Simulation summary

PET-MAD-S 1.6+D3(BJ) (machine-learned potential) run on Sr2Ag4TeS3 (space group Amm2) (remark: doubtful: the cell and its end members may not have kept one structure) finished: energy of mixing from SrAg2Te2 and SrAg2S2 in the I4/mmm structure = 24.93 meV/atom
r2SCAN run on hexagonal YNiP (space group P63/mmc, No. 194), Co_Ni, substituted fraction x = 1/12 finished: substitution energy = 0.75 eV
HISS+SOC run on SnZrBr6 (space group C2/m), sheet, 1 layer finished: mean electron mass = 0.58 electron masses
PBEsol run on monoclinic Pd8AgZn2 (space group C2/m, No. 12), neutral H_i, 33-atom supercell finished: density of states within about 0.4 eV of the Fermi level = 0.766 states/eV per atom
LDA run on monoclinic potassium nitrite (KNO2) (space group P21/c, No. 14), (001) surface, 6.7 Å thick layer (remark: doubtful: it includes the strain energy of another functional's geometry) finished: surface energy = 0.17 J/m²
HSEsol run on ZrPtSe2Te2 (space group Cm) finished: density of states within about 0.2 eV of the Fermi level = 0.078 states/eV per atom
r2SCAN run on rhombohedral LaYGeSe(11-20) (space group R3m, No. 160), 4.2 Å thick layer finished: mean distance to the nearest neighbour = 2.779 Å, distance between the film's outermost nuclei = 2.150 Å, shortest distance between two atoms = 2.757 Å
LDA run on delafossite LaCuO2 (space group R-3m, No. 166), P_Cu, substituted fraction x = 1/8 (remark: doubtful: it includes the strain energy of another functional's geometry) finished: substitution energy = -0.81 eV
PBEsol run on triclinic Ba2Sr2Ca3(001) (space group P-1, No. 2), 17.4 Å thick layer finished: work function = 2.66 eV
r2SCAN run on VMo7 (space group P4/mmm) finished: lattice constant a = 4.424 Å, lattice constant c = 6.261 Å
HSE03 run on MoReS4 (space group Cm), sheet, 2 layers (remark: doubtful) finished: electron affinity = 4.37 eV
optB88-vdW run on tetragonal BaMn2PAs(100) (space group I4mm, No. 107), 7.6 Å thick layer (remark: doubtful: it includes the strain energy of another functional's geometry) finished: surface energy = 1.37 J/m²
PBEsol run on orthorhombic In2Al2NAs3 (space group Amm2, No. 38), neutral V_Al, 32-atom supercell finished: density of states within about 0.4 eV of the Fermi level = 0.301 states/eV per atom
PBEsol run on rhombohedral Ba2CaBiO6(11-20) (space group R-3, No. 148), 6.1 Å thick layer finished: surface energy = 0.84 J/m²
HSE06 run on tetragonal LaRhGeO (space group P4/nmm, No. 129) finished: calculated band gap = 0.00 eV
TM run on triclinic YZrSe3 (space group P-1, No. 2), neutral V_Y, 30-atom supercell finished: density of states within about 0.4 eV of the Fermi level = 0.356 states/eV per atom